At the HSE level, V_Ga + H near the Al2SiO5/GaN(0001) interface (in the GaN, 3.5 Å away from interface 1 with Al2SiO5, gallium face (0001)) (remark: one site in one model; the defect moves or rebonds away from this site; includes a wider rearrangement of the stack; an unsure charge correction; not checked against measurements) shows a passivation reaction energy (negative if exothermic) exchanging atoms with H2 molecules (Fermi level at mid-gap of GaN) of -1.66 eV.
According to HSE, an N dangling bond (backed by two Si) with added H near the interface of SiO2 on Si3N4 (model 2) (z = 2.9 Å into amorphous Si3N4, with z = 0 at interface 2) (remark: one site in one model; a lower structure may be missing; not checked against measurements) has a passivation reaction energy (negative if exothermic) exchanging atoms with H2 molecules (Fermi level at mid-gap of amorphous Si3N4) of -1.76 eV.